r2SCAN ΔSCF on r2SCAN+rVV10 geometries gives a surface Ru atom (bonded to 9 Ru, and to Cl of the adsorbate; level with the adsorbate-free surface's top heavy atom; one of 8 alike) beside the adsorbed product of the step MoCl4* → MoCl3* + Cl* (earlier: MoCl5 dissociates at its bond to Cl) on pristine Ru(0001) (adsorbed at an areal density of 0.99/nm²) (remark: its lab check passed, but had no case like this; the product may have lower forms) a core-level Ru 3d5/2 binding energy (from the Fermi level, calibrated to one measured line) of 279.71 eV, a core-level Ru 3d5/2 binding-energy shift (relative to the substrate's own line) of -0.29 eV, an initial-state part of the Ru 3d5/2 shift (relative to the substrate's own line) of -0.22 eV and a final-state (screening) part of the Ru 3d5/2 shift (relative to the substrate's own line) of -0.07 eV. r2SCAN ΔSCF on r2SCAN+rVV10 geometries gives a surface Ru atom (bonded to 6 Al and 4 Ru, and to C of the adsorbate; 0.1 Å above the adsorbate-free surface's top heavy atom; one of 2 alike) beside intact adsorbed CoCp(CO)2 on bare RuAl(110) (coverage 1.00 per nm²) (remark: its lab check passed, but had no case like this; its calibration, in a metal, may not carry over) a core-level Ru 3d5/2 binding energy (from the Fermi level, calibrated to one measured line) of 279.11 eV.